First-principles data

mBEEF predicts that F2MgP2Sr2Zn (#115) (1/1 superlattice) has an E_f of -2.2 eV atom⁻¹. PBEsol gives Co2LiSi (#225) an E_f of -0.5 eV atom⁻¹. SCAN gives BiCdNSr2 (#123) (remark: doubtful: it includes the strain energy of another functional's geometry) an E_f of -0.7 eV atom⁻¹. r2SCAN predicts that Zr2CuAsP (P3m1) (4 + 4 superlattice) has an E_f of -1.0 eV atom⁻¹. HSE06 gives Cu2Ni3Pt3Rh2Ta2 (#160) (1/1 superlattice) an E_f of -0.2 eV atom⁻¹. PET-OMAD-S (machine-learned potential) gives LaYScGaC (Pmmm) (1 + 1 superlattice) an E_f of -0.4 eV atom⁻¹. SevenNet-0 (machine-learned potential) gives InNb2O8Sc (#4) (2/2 superlattice) an E_f of -2.6 eV atom⁻¹. PBEsol gives AlBa2GaH2Sn2 (#156) (1/1 superlattice) an E_f of -0.5 eV atom⁻¹. r2SCAN+D3(BJ) predicts that TaPtSe4 (P-3m1) (2 + 2 superlattice) has an E_f of -0.7 eV atom⁻¹. r2SCAN gives MoRu2Si2Ta (#25) (2/2 superlattice) an E_f of -0.4 eV atom⁻¹. PET-OMat-S (machine-learned potential) gives AlCuV (#129) an E_f of -0.2 eV atom⁻¹. HSE06 gives P2Ru3 (#164) an E_f of -0.7 eV atom⁻¹. mBEEF gives AsCo2PTi (#156) (3/3 superlattice) (remark: doubtful: it includes the strain energy of another functional's geometry) an E_f of -0.6 eV atom⁻¹. r2SCAN predicts that BCW (#10) (1/1 superlattice) has an E_f of 0.1 eV atom⁻¹. PBEsol predicts that Cr4NbV (#51) (2/2 superlattice) has an E_f of 0.0 eV atom⁻¹. rMS-RPBEl predicts that V2CoIrNi2Si6 (Pc) (2 + 2 superlattice) (remark: doubtful: it includes the strain energy of another functional's geometry) has an E_f of -0.4 eV atom⁻¹. PBEsol predicts that Ir4SiSnZr2 (#38) (1/1 superlattice) has an E_f of -0.7 eV atom⁻¹. LDA predicts that BaHI (#129) has an E_f of -1.7 eV atom⁻¹. PBEsol+D3(BJ) predicts that MgSiAsP (P-4) (2 + 2 superlattice) (remark: doubtful: it includes the strain energy of another functional's geometry) has an E_f of -0.3 eV atom⁻¹. TM predicts that Ta2MoFe (P4/mmm) (remark: doubtful: it includes the strain energy of another functional's geometry) has an E_f of -0.1 eV atom⁻¹. LDA gives Co2CrRu (#119) (remark: doubtful: it includes the strain energy of another functional's geometry) an E_f of 0.0 eV atom⁻¹. PET-OMat-S (machine-learned potential) predicts that Co3Ni (#12) has an E_f of 0.0 eV atom⁻¹. r2SCAN+rVV10 predicts that VCrN (P31m) (1 + 1 superlattice) has an E_f of -0.7 eV atom⁻¹. PBEsol predicts that CoFeNiPt (#25) (1/1 superlattice) has an E_f of -0.1 eV atom⁻¹. MACE-MPA-0 (machine-learned potential) gives HfZrNi2Ge4 (P4mm) an E_f of -0.6 eV atom⁻¹. PBEsol predicts that NiTi3 (#223) has an E_f of -0.2 eV atom⁻¹. PET-OMat-S (machine-learned potential) predicts that rocksaline MgMoN2 has an E_f of -1.0 eV atom⁻¹. MS0 predicts that Ag2Al2Cu2MnZn (#123) (2/2 superlattice) (remark: doubtful: it includes the strain energy of another functional's geometry) has an E_f of -0.2 eV atom⁻¹. optPBE-vdW gives AuPdTi (#65) (1/1 superlattice) an E_f of -0.6 eV atom⁻¹. BEEF-vdW predicts that GeNiPdPt2Si (#156) (3/3 superlattice) (remark: doubtful: it includes the strain energy of another functional's geometry) has an E_f of -0.4 eV atom⁻¹. MACE-MPA-0 (machine-learned potential) predicts that CuZr (#65) (remark: doubtful: it relaxed to a cell whose proportions differ from the given one's by over 8%) has an E_f of -0.1 eV atom⁻¹. LDA predicts that Ni2S3Se3Te (#157) (1/1 superlattice) (remark: doubtful: it includes the strain energy of another functional's geometry) has an E_f of -0.2 eV atom⁻¹.